Simulation summary

According to r2SCAN+rVV10, RbBaPS4(0 1 1) (Pnma, #62) (top layer Rb, then S) has a shift of the outer Rb atoms toward the vacuum, relative to the slab midplane of -0.10 Å. According to r2SCAN+rVV10, a random alloy of CdGe0.25Si0.75As2 (I-42d, #122) has an E_mix of 0.6 meV/atom, an alloy interaction parameter of 0.013 eV per shared site, a crystal density of 5.22 g cm⁻³ and an excess volume relative to Vegard's law of 0.0 %. According to r2SCAN with HSE06 band edges, a vacancy on the Y sublattice in LuYO2(O2) (Cm, #8) (remark: further charges may be stable) has a number of singly occupied orbitals in the -2 charge state of 1 and a number of singly occupied orbitals in the -3 charge state of 0.00. At the DD-RSH-CAM level, a Zr-on-Sr antisite defect in NZP-type SrZr4(PO4)6 shows an E(+2/+1) - E_VBM of 4.61 eV, an E_CBM - E(+2/+1) of 4.43 eV, an E(+1/0) - E_VBM of 5.87 eV, a donor ionization energy (+1/0) of 3.17 eV, an acceptor ionization energy (0/-1) of 7.87 eV and an E_CBM - E(0/-1) of 1.17 eV. According to r2SCAN+rVV10, CuZn(OH)3Cl(1 0 -1) (P2_1/m, #11) (top layer Zn, then Cl) has a magnetization integrated within the sphere around each topmost Cu atom of 0.68 μ_B. According to DFT-r2SCAN, a (1 0 0)-oriented surface of strontium niobium oxide (SrNb8O14) (Pbam, #55) (top layer 3 O (out of 4 O), then O (out of 4 O), 4 Nb, SrO6, 4 Nb, 4 O and 4 O) has a mean in-plane tensile surface stress of -2.3 N/m. At the DFT-r2SCAN level, a substitutional Al impurity at the Si site adjacent to a substitutional P impurity at the Si site in zirconium(IV) silicate (I4_1/amd, #141) shows a metastable acceptor ionization energy (0/-1) of 5.26 eV and a metastable E(-1/-2) - E_VBM of 4.75 eV. According to r2SCAN+U, a (01-12)-oriented surface of zinc tungsten fluoride (ZnWF6) (R-3, #148) (top layer half a plane of F, then 2 F and ZnW, from the bulk band edges) has a conduction band minimum below the vacuum level of 5.00 eV. According to DFT-r2SCAN, the (001) surface of YbHCl (P4/nmm) (ending in Cl over Yb, from the bulk band edges) has a conduction band minimum below the vacuum level of 2.58 eV. According to DFT-HSE06, Sn on Ba's site in Ba3SnTeS4 (Cmcm) (remark: further charges may be stable; From another starting structure this defect rearranged the whole cell, so a lower form exists, its energies are upper limits, and its levels may be wrong) has an E(+2/+1) - E_VBM of 0.27 eV, an E_CBM - E(+2/+1) of 2.49 eV, an E(+1/0) - E_VBM of 0.38 eV and a donor ionization energy (+1/0) of 2.38 eV. At the r2SCAN+U level, a random alloy of Y2Mo1.75Ti0.25O7 (I4_1/a, #88) shows an average Mo–O nearest-neighbor distance of 2.03 Å and an average Ti–O nearest-neighbor distance of 1.97 Å. According to DFT-r2SCAN, a dilute substitutional O impurity at the B site in FeB-type titanium monoboride has an enthalpy of solution at saturation of 2.49 eV and a relaxation volume ΔV_rel of 0.6 Å³ per solute atom. According to DFT-HSE06, a (0001)-oriented surface of strontium calcium copper arsenide (SrCaCu2As2) (P-3m1, #164) (top layer half a plane of Ca, then CuAs, from the bulk band edges) (remark: The ionisation energy lies outside the usual range, so it may be wrong) has an ionization energy of 1.32 eV. At the r2SCAN with HSE06 band edges level, a substitutional Co impurity at the Mg site in antifluorite dimagnesium germanide (in the growth that favours it most) shows a defect formation energy at the valence band maximum (q = +2) of 2.46 eV, a defect formation energy at the valence band maximum (q = +1) of 1.80 eV, a defect formation energy at the valence band maximum (q = 0) of 1.50 eV, a defect formation energy at the valence band maximum (q = -1) of 1.73 eV and a defect formation energy at the valence band maximum (q = -2) of 2.88 eV. At the r2SCAN with HSE06 band edges level, a substitutional Mg impurity at the In site in calcium indium sulfide (Cccm, #66) (remark: further charges may be stable) shows a number of singly occupied orbitals in the 0 charge state of 1 and a number of singly occupied orbitals in the -1 charge state of 0.00. At the r2SCAN with HSE06 band edges level, the H interstitial in Cu2HgGeSeS3 (Cm, #8) (in the growth that favours it most) shows a ΔH_f (E_F = E_VBM + E_g/2) of 1.31 eV.